Computed values

Calculations on the reaction HfCl4 → HfCl3* + Cl* at a full inhibitor layer of (dimethylamino)trimethylsilane (bound by SiMe3(NMe2) + H* → SiC3H9* + C2H7N; 2.5 per nm²) on amorphous HfO2 with 6.7 OH per nm² (1.19 nm² cell) with ωB97M-V//r2SCAN+rVV10 (remark: not checked against measurements; a higher saddle may lie on the way; from a constrained structure, not a true saddle; one patch of a glass that a learned potential made) yield a transition-state energy relative to the separated reactants of -1.42 eV, an energy barrier with respect to the adsorbed state of 0.16 eV and a ΔE$_{TS}$ = E$_{TS}$(with inhibitor) − E$_{TS}$(without inhibitor), best site on each surface of 1.13 eV.